crystal	space group	system	method	remark	result	measured
LaFeO3	Pm-3m	-	GGA-PBE	-	density of states N(E) averaged over approximately EF ± 0.2 eV 0.440 states/eV per atom; near-EF spin polarization -56.66 %; maximum local spin moment 2.699 μ_B	LaFeO3 (Pnma): ordered moment = 4.6 μB (for Fe)
W2Mo2Se7Te	Pm, monoclinic	-	optB88-vdW	-	E_f -0.53 eV/atom	-
InAl7N8	Pm, monoclinic	-	GGA-PBE	without LO-TO splitting	ω_max(Γ) 804 1/cm	-
cubic lead hafnate	-	started as Pmmm	HSEsol	doubtful: it includes the strain energy of another functional's geometry	structural energy difference relative to the Pm-3m form 0.01 meV per atom	-
AgSn3	Pm-3m, cubic	-	GGA-PBEsol	doubtful	density of states N(E) averaged over approximately EF ± 0.2 eV 0.383 states/eV per atom	-
VSiC2	P6_3mc, hexagonal	-	GGA-PBE	-	density of states N(E) averaged over approximately EF ± 0.2 eV 0.498 states/eV per atom	-
InGa2AlO6	R3, rhombohedral	-1.5% biaxial strain in the (0001) plane	GGA-PBE	-	calculated direct gap Eg,dir 2.680 eV	-
In3Ga3AlSb7	R3m, rhombohedral	-3% uniaxial strain along [0001]	GGA-PBE	-	lattice constant a 4.557 Å; c 75.34 Å; mass density 5.267 g/cm³; average nearest-neighbor distance 2.707 Å; distance from gallium to the closest atom in its first coordination shell 2.652 Å; longest Ga bond length in the first coordination shell 2.743 Å	-
TiSSe	R3m, rhombohedral	-	PBE+D3(BJ)	-	E_f -1.15 eV/atom	-
Zr2Se3S	Cm	+1% biaxial strain in the (100) plane	PBE+D3(BJ)	-	strain energy 1.719 meV per atom; mean biaxial stress (tension positive) 1.340 GPa	-
TiGe	F-43m, cubic	-	r2SCAN meta-GGA	-	mass density 4.053 g/cm³; average nearest-neighbor distance 2.522 Å; lattice constant a 5.823 Å; average Ti-site bond length (4 nearest neighbors) 2.522 Å	TiGe (orthorhombic, Pmm2): density = 5.86 g/cm³
Ir2GaPb	P-6m2, hexagonal	-	GGA-PBEsol	-	mean Fermi speed 4.454 10⁵ m/s	-